formula & symmetry & theory & density of states within about 0.2 eV of the Fermi energy [states/eV per atom] & average Fermi velocity [10⁵ m/s] \\
\hline
SnTe2 & P-3m1 & rev-vdW-DF2 & 0.614 & 8.404 \\